{"compound": "Si–N bond scission in Si(NH₂)₃-NHCH₃, a molecular model of SiCN, via acidic hydrolysis with H₃O⁺ in water", "system": "3 further explicit waters, etchant at 1 mol/L, associative path", "method": "ωB97M-V/SMD//B3LYP-D4", "remark": "this method missed its lab check", "Gibbs energy of the product complex relative to the separated reactants (25 °C) [kJ/mol]": -132.3}
{"compound": "the aqueous cleavage of the Si-O bond of SiF3-OSi(OH)3 (a cluster model of SiO2) by water (helped by H2PO4⁻)", "system": "3 further explicit waters, etchant at 1 mol/L, a second alternative to the lowest path found, associative path", "method": "r²SCAN-D4/SMD//B3LYP-D4", "remark": "this method missed its lab check; the vibrations don't confirm a saddle", "Gibbs energy barrier at 25 °C (largest rise from the reactants or any minimum reached first) [kJ/mol]": 56.2}
{"compound": "the gas-phase dissociation CCl2I2⁺ (rearranged) → CClI2⁺ + Cl", "method": "ωB97M-V//ωB97X-D3(BJ)", "remark": "not checked against measurements", "dissociation energy at 0 K [eV]": 1.28}
{"compound": "gas-phase reaction Hf(CH3O)(MeCp)2(CH3) + C6H5OH → Hf(OC6H5)(CH3O)(MeCp)(CH3) + MeCpH", "system": "second reactant: a molecular model of a phenolic hydroxyl; surface modeled: an oxidised carbon mask, or a resist; MeCpH: 1-methylcyclopentadiene", "method": "r²SCAN-D4//ωB97X-D3(BJ)", "remark": "not checked against measurements", "reaction enthalpy at 298 K [kJ/mol]": -18.2}
{"compound": "Σ3 (44-5)/(-2-27)[1-10] asymmetric tilt grain boundary in fcc Ir", "method": "r²SCAN", "remark": "this method missed its lab check", "grain boundary energy [J/m²]": 1.433, "excess volume per area [Å]": 0.23}
{"compound": "SiCl₂CH₂CHCH₂(ads) → SiClCH₂CHCH₂(ads) + Cl(ads) on Si-terminated NiSi₂(111)", "method": "optB88-vdW//rev-vdW-DF2", "remark": "not checked against measurements", "reaction energy (each species adsorbed separately) [eV]": -0.07}
{"compound": "monoclinic HfO2", "space_group": "P21/c", "system": "Mn on Hf's site, charge +1, spin 2, about C1 symmetry, nucleus: O with 1 Mn at 1.84 Å and 2 Hf at 2.09 to 2.15 Å, 1.84 Å from the atom with the most spin", "method": "DD-PBE0 on HSE06 geometries", "remark": "the ground state is unsure", "isotropic ¹⁷O hyperfine coupling a [MHz]": 0.72, "axial ¹⁷O hyperfine coupling b (A∥ = a + 2b) [MHz]": 3.59, "quadrupole coupling eQVzz/h of ¹⁷O [MHz]": -4.91, "net spin on the atom (in its Voronoi cell) [electrons]": 0.024}
{"compound": "an antiparallel bilayer of PtSe2 on HfSe2 in AbC BaC stacking", "system": "sites lettered from the bottom, anions in capitals, strained to a common lattice", "method": "rev-vdW-DF2", "remark": "not checked against measurements; sensitive to the choice of valence shells", "energy relative to AbC AcB stacking [meV per unit cell]": 16.69, "interlayer spacing between the facing atomic planes [Å]": 3.062}
{"compound": "Mn substituting for Sc at the Σ5 (310)[001] symmetric tilt grain boundary in L12 Al3Sc", "system": "one solute atom per 1.06 nm²", "method": "RPBE", "remark": "not checked against measurements", "Rice-Wang change in the work of separation per solute atom (negative if embrittling) (solute left where the cleavage finds it) [eV]": 0.19}
{"compound": "hcp-Ru(0001)/rocksalt-ZrN(001) (4 atomic layers)/hcp-Ru(0001) junction", "system": "listed from the bottom up, matched at 5:3:5 surface cells, strained by up to 1.4%, each crystal's close-packed rows turned from the last one's by 14° then 14°", "method": "r²SCAN", "remark": "an idealized interface", "interlayer spacing (between the ZrN and the upper Ru) [Å]": 2.47, "shortest N-Ru distance (between the ZrN and the upper Ru) [Å]": 2.32, "shortest Zr-Ru distance (between the ZrN and the upper Ru) [Å]": 2.56}
{"compound": "beta-Si₃N₄", "system": "Taᵢ defect, in its lowest form at each charge", "method": "HSE", "remark": "the supercell may bias an open shell's anisotropy; not checked against measurements", "lowest principal value of the elastic dipole (positive if it expands the crystal) (charge +1, Fermi level at the valence band top) [eV]": 0.4, "middle principal value of the elastic dipole (positive if it expands the crystal) (charge +1, Fermi level at the valence band top) [eV]": 7.1, "highest principal value of the elastic dipole (positive if it expands the crystal) (charge +1, Fermi level at the valence band top) [eV]": 10.7}
{"compound": "gas-phase reaction MoO2Cl2 → MoO2Cl + Cl", "method": "a collision-limit estimate on ωB97M(2)//PBE0-D3(BJ) with Lindemann falloff", "remark": "not checked against measurements", "log10 of an upper bound on the rate constant in s⁻¹ (300 °C, in 100 Pa of N2)": -21.4}
{"compound": "monoclinic InGaZnO₄", "space_group": "P2/m", "system": "Zn_Ga defect, with its cations ordered, net spin 1 μB at charge 0 and 0 μB at charge -1", "method": "DD-r²SCAN", "remark": "the carrier changes its orbital on the way; such barriers missed their lab check, and real ones can be far lower", "classical capture barrier from the configuration-coordinate curves (electron capture at charge 0) [eV]": 0.48, "Marcus capture barrier (electron capture at charge 0) [eV]": 0.72, "Marcus capture barrier (hole capture at charge -1) [eV]": 0.01}
{"compound": "gas-phase reaction C6H5NH2 + Si(NH2)4 → NH3 + Si(NH2)3(NHC6H5)", "system": "second reactant: a molecular model of an amino group; surface modeled: silicon nitride", "method": "ωB97M-V//ωB97X-D3(BJ)", "remark": "not checked against measurements", "reaction enthalpy at 298 K [kJ/mol]": -3.6, "Gibbs energy of reaction at 100 °C and 1 bar [kJ/mol]": 0.8, "Gibbs energy of reaction at 200 °C and 1 bar [kJ/mol]": 3.0, "Gibbs energy of reaction at 300 °C and 1 bar [kJ/mol]": 5.3, "Gibbs energy of reaction at 400 °C and 1 bar [kJ/mol]": 7.9}
{"compound": "(2×1)-reconstructed Si(001) slab with the remaining surface sites capped by Cl atoms", "system": "reaction Br* + H* → HBr(g) (recombinative desorption) at the two atoms of one dimer (Si-Br and Si-H), 2.36 nm² cell", "method": "RPBE//r²SCAN+rVV10", "remark": "not checked against measurements", "reaction energy (to the separated products) [eV]": 2.39, "reaction energy (to the adsorbed products, before desorption) [eV]": 2.25, "desorption energy of the gaseous product [eV]": 0.14}
{"compound": "the reaction AlFI3* → AlI3* + F* on Al-terminated Al3Ti(110)", "method": "harmonic transition-state theory on optB88-vdW//rev-vdW-DF2", "remark": "the same calculation in rev-vdW-DF2 missed its lab check on barriers; the path may rise further; only an estimate, as no saddle converged; further bonds break past the saddle", "log10 of the forward rate constant in s⁻¹ (200 °C)": 3.1, "log10 of the forward rate constant in s⁻¹ (300 °C)": 4.7, "log10 of the forward rate constant in s⁻¹ (400 °C)": 5.9, "log10 of the backward rate constant in s⁻¹ (300 °C, per site at unit coverages)": 1.4}
{"compound": "a-Al₂O₃ functionalized with OH at 7.2 groups/nm²", "system": "C atom (bonded to 3 H and C) of intact adsorbed butanal, coverage 0.90 per nm²", "method": "r²SCAN+rVV10", "remark": "one small patch, and a learned potential made the glass; the surface is metastable, as it has a lower form", "bond length C-H [Å]": 1.09, "bond length C-C [Å]": 1.53, "height above the adsorbate-free surface's top heavy atom [Å]": 1.1}
{"compound": "the gas-phase reaction GeBr4 + NH3 → GeBr3(NH2) + HBr", "method": "r²SCAN-D4//PBE0-D3(BJ)", "remark": "not checked against measurements", "reaction enthalpy at 298 K [kJ/mol]": 49.9}
{"compound": "reaction Ru(EtCp)* → Ru* + (EtCp)* on Ru(0001)", "method": "r²SCAN+rVV10//rev-vdW-DF2", "remark": "the same calculation in rev-vdW-DF2 missed its lab check; DFT didn't follow the whole path", "activation barrier from the adsorbed reactant [eV]": 1.02}
{"compound": "the reaction Al(Me-amd)I2* → Al(Me-amd)I* + I* on Al/Co-terminated CoAl(110)", "system": "Me-amd: N,N'-dimethylacetamidinate", "method": "harmonic transition-state theory on optB88-vdW//rev-vdW-DF2", "remark": "the same calculation in rev-vdW-DF2 missed its lab check on barriers", "log10 of the reaction probability per collision from the gas (300 °C)": 0.0}
{"compound": "CF2 adsorbed on hydroxylated bixbyite Y2O3(111), with 3.1 bridging OH per nm²", "system": "coverage 0.52 per nm², intact", "method": "r²SCAN+rVV10", "remark": "at best metastable, as a reacted form is lower in r2SCAN+rVV10", "deformation energy of the surface [eV]": 0.83, "deformation energy of the adsorbate [eV]": 1.06, "interaction energy of the deformed adsorbate and surface [eV]": -4.37, "nonlocal dispersion term of the adsorption energy [eV]": -0.20, "zero-point energy change on adsorption [eV]": 0.06, "highest harmonic wavenumber of the adsorbate [cm-1]": 1144}
{"compound": "O at the Cu/rock-salt TaN coincidence interface (Cu(111) ∥ TaN(111), Ta-terminated)", "system": "one solute atom per 0.72 nm², matched at 13:9 surface cells, rotated by 13.9°, TaN strained by -2.3% and -2.3%", "method": "GGA-PBEsol", "remark": "the same calculation in r2SCAN missed its lab check; an idealized interface, with no sites tried inside the TaN; the partner has distorted; the conductor would break within itself first", "Rice-Wang change in the work of separation per solute atom (negative if embrittling) (solute on the Cu fracture surface) [eV]": 0.89}
{"compound": "free-standing (100) film of 5 cation layers cut from body-centred tetragonal (P42/mnm) ZnO", "system": "indexed on a 5.5 × 5.5 × 3.3 Å cell, bare", "method": "r²SCAN+rVV10", "remark": "not checked against measurements", "surface stress along the cell's 3.25 Å edge (positive if tensile) [N/m]": -1.02, "surface stress perpendicular to the cell's 3.25 Å edge (positive if tensile) [N/m]": -1.25, "magnitude of the shear surface stress along the cell's 3.25 Å edge [N/m]": 0.00}
{"compound": "anatase TiO₂ (100) (bulk I41/amd, free-standing slab, 8 cation layers)", "system": "2×1 cell, with 7 HF taken up on each face per 72 Å² cell", "method": "one-shot HSE06 on r²SCAN+rVV10 orbitals and geometries", "remark": "not checked against measurements; some molecules are loosely bound and turn easily; sensitive to the arrangement of H; one-shot gaps come out too wide in this compound; the k-mesh can miss a band edge", "electron affinity (mean of both faces) [eV]": 4.89, "calculated band gap (counting any surface states) [eV]": 4.28}
{"compound": "amorphous SiO₂ surface bearing 4.1 Si-CH₃ groups per square nanometer", "system": "etch step (*O)2Si(CH3)2 + H2O(g) → (*O)2Si(CH3)(OH) + CH4(g) (H2O replacing CH3), at the Si that starts bonded to O at 1.64, O at 1.65, C at 1.84 and C at 1.85 Å, whose 1.85 Å bond breaks, 1.45 nm² cell", "method": "r²SCAN+rVV10", "remark": "one patch of a glass that a learned potential made; one site of one small amorphous model", "zero-point correction to the activation barrier (from the adsorbed state) [eV]": -0.08, "zero-point correction to the transition-state energy (relative to the separated reactants) [eV]": -0.02, "zero-point correction to the adsorption energy before reaction [eV]": 0.06}
{"compound": "rock-salt TiN", "space_group": "Fm-3m", "system": "r2SCAN structure", "method": "r²SCAN + Boltzmann transport with a constant mean free path", "remark": "this method missed its lab check", "ordinary weak-field Hall coefficient at 295 K (negative if electron-like) [×10⁻¹⁰ m³/C]": -0.873}
{"compound": "single H substituting for one O in amorphous In–Zn oxide of composition In:Zn = 5:1", "system": "charge -1, with H bonded to In at 1.77 Å, In at 1.97 Å, and 2.61 Å from the nearest O", "method": "r²SCAN", "remark": "a learned potential made the glass; this method's wavenumbers just missed their lab check", "highest harmonic wavenumber of H [cm-1]": 1731, "Bader charge of H [e]": -0.42}
{"compound": "short-circuited NbN(111)/Al₀.₆₇Sc₀.₃₃N(0001)/NbN(111) capacitor with a wurtzite film and Nb-terminated electrodes", "system": "8 cation planes thick, ordered alloy with zigzag chains of the rarer cation, rock-salt NbN strained to fit the film, abrupt single-domain model, planes counted from the interface that the polarization points away from", "method": "r²SCAN+rVV10", "remark": "not checked against measurements; the electrode is strained by up to 5.0%", "mean cation Bader charge in cation plane 1 [e]": 2.19, "mean cation Bader charge in cation plane 2 [e]": 2.23, "mean cation Bader charge in cation plane 3 [e]": 2.23, "mean cation Bader charge in cation plane 4 [e]": 2.23, "mean cation Bader charge in cation plane 5 [e]": 2.23, "mean cation Bader charge in cation plane 6 [e]": 2.23}
{"compound": "c-In₂O₃", "system": "As_In defect, S6-symmetric In site, charge +2, no free-carrier scattering", "method": "HSE06 (partly with r²SCAN force constants) + T-matrix and Boltzmann transport", "remark": "the same calculation in r2SCAN missed its lab check on dopants that give free carriers; the defect's scattering is probably a little low", "lattice thermal conductivity at 300 K (1e17 defects/cm³) [W/(m K)]": 12.8, "lattice thermal conductivity at 300 K (1e18 defects/cm³) [W/(m K)]": 12.7, "lattice thermal conductivity at 300 K (1e19 defects/cm³) [W/(m K)]": 12.6, "lattice thermal conductivity at 300 K (1e20 defects/cm³) [W/(m K)]": 11.8, "lattice thermal conductivity at 300 K (1e21 defects/cm³) [W/(m K)]": 8.58}
{"compound": "oxygen-doped wurtzite Al₀.₇₅Sc₀.₂₅N (6.25% of the anion sites) with 2.08% compensating cation vacancies", "system": "stress-free, one quasi-random Al35Sc12N45O3 cell", "method": "GGA-PBEsol", "remark": "the same calculation in r2SCAN+rVV10 missed its lab check", "electromechanical coupling kt² [%]": 15.7}
{"compound": "clean W(110)", "system": "Ru atom (in C8H10O2Ru; bonded to 6 C, and to W of the surface) of the adsorbed product of the step Ru(dmbd)(CO)3 → Ru(dmbd)(CO)2* + CO* (dmbd = 2,3-dimethylbutadiene), coverage 0.88 per nm²", "method": "RPBE ΔSCF on r²SCAN+rVV10 geometries", "remark": "not checked against measurements; the product may have lower forms; less sure for a transition metal in a compound", "core-level Ru 3d5/2 binding-energy shift (relative to Ru bonded to 7 C in gaseous Ru(dmbd)(CO)3, after adding the adsorbate-free surface's work function) [eV]": -2.59}
{"compound": "zinc-blende Si₀.₅Ge₀.₅", "system": "v_Ge defect, an ordered alloy, charge -3, spin 1/2, about C2v symmetry, nucleus: Ge with 4 Si at 2.40 to 2.43 Å, 6.51 Å from the atom with the most spin, mean of 2 alike", "method": "HSE", "remark": "a lower, rearranged state exists; the state is in doubt", "net spin on the atom (in its Voronoi cell) [electrons]": 0.016, "net s spin on the atom (in its PAW sphere) [electrons]": 0.002, "net p spin on the atom (in its PAW sphere) [electrons]": 0.008, "net d spin on the atom (in its PAW sphere) [electrons]": 0.001}